KNa2LaI6 (R3) was studied in PET-MAD-S 1.6 (machine-learned potential), where its bulk elastic modulus equals 13 GPa. Within PBEsol, Sr8PtAu (C2/m, #12) is found to have a bulk elastic modulus of 15 GPa. Within Stillinger-Weber (force field), Cd3HgZn3S7 (R3m, #160) is found to have a bulk elastic modulus of 78 GPa. Within PBEsol, RhNiCu6 (P4/mmm, #123) is found to have a bulk elastic modulus of 189 GPa. SrCaPt2Cd (Imm2, #44) was studied in HSE06, where its bulk elastic modulus equals 70 GPa. Sc3Pd2Al3Si (P-62m, #189) was studied in PBEsol, where its bulk elastic modulus equals 110 GPa. Within PBEsol, Ti5W3 (P4/mmm, #123) is found to have a bulk elastic modulus of 161 GPa. Within SevenNet-0 (machine-learned potential), La2AuZnSi2 (P-6m2, #187) is found to have a bulk elastic modulus of 75 GPa. Within PET-OMAD-S+D3(BJ) (machine-learned potential), InGaAl4Te6 (Cm, #8) is found to have a bulk elastic modulus of 30 GPa. Sc3CuGa5 (P-62m, #189) was studied in PBEsol, where its bulk elastic modulus equals 97 GPa. HfZr2S3Se3 (P3m1, #156) was studied in rVV10, where its bulk elastic modulus equals 37 GPa. NaBC (P-6m2, #187) was studied in PBEsol, where its bulk elastic modulus equals 140 GPa. CsClI6 (R-3m, #166) was studied in PET-MAD-S 1.6 (machine-learned potential), where its bulk elastic modulus equals 9 GPa. Within r2SCAN, silicon-III (at a pressure of 4 GPa) is found to have a bulk elastic modulus of 110 GPa. In experiments on Si (Si-III (bc8), Ia-3), the bulk modulus is 117 GPa (pressure derivative fixed at 5, compression). Within MACE-MPA-0 (machine-learned potential), ordered Sn0.9Si0.1 (I-4, #82) is found to have a bulk elastic modulus of 38 GPa. AuCu6Zn (P4/mmm, #123) was studied in PBEsol, where its bulk elastic modulus equals 162 GPa.